DFT results

Task: estimate the r2SCAN meta-GGA result for Cl substituting for Si at the coincidence interface of tetragonal MoSi2(110) with β-Si3N4(0001) (substituting for Si 1.0 Å from the interface plane, one solute atom per 0.53 nm², matched at 3:1 surface cells, rotated by 29.9°, Si3N4 strained by 3.1% and 2.8%) (remark: not checked against measurements; an idealized interface, with no sites tried inside the Si3N4).
Answer: segregation energy from a substitutional site in bulk MoSi2 (negative if bound) -2.53 eV

Task: estimate the r2SCAN meta-GGA result for S occupying Mo sites at the coincidence-lattice interface of tetragonal MoSi2(110) against Ti-terminated TiN(111) (substituting for Mo 0.5 Å from the interface plane, one solute atom per 0.71 nm², matched at 4:9 surface cells, rotated by 0.1°, TiN strained by 0.9% and 0.6%) (remark: not checked against measurements; an idealized interface, with no sites tried inside the TiN; the solute relaxes over 1 Å off that site).
Answer: segregation energy from a substitutional site in bulk MoSi2 (negative if bound) -2.26 eV

Task: estimate the r2SCAN meta-GGA result for Si on the Mo site at the (112)[1-10] symmetric tilt grain boundary in C11b MoSi2 (one antisite atom per 0.82 nm²) (remark: not checked against measurements; the antisite atom relaxes over 1 Å off that site).
Answer: segregation energy from a substitutional site in bulk MoSi2 (negative if bound) (most stable site) -2.81 eV

Task: estimate the RPBE result for B substituting for Si at the coincidence interface of tetragonal MoSi2(110) with Si-terminated 3C-SiC(111) (one solute atom per 0.71 nm², matched at 4:9 surface cells, rotated by 0.1°, SiC strained by -2% and -2.3%) (remark: not checked against measurements; an idealized interface, with no sites tried inside the SiC; the solute relaxes over 1 Å off that site).
Answer: segregation energy from a substitutional site in bulk MoSi2 (negative if bound) (most stable site) -0.32 eV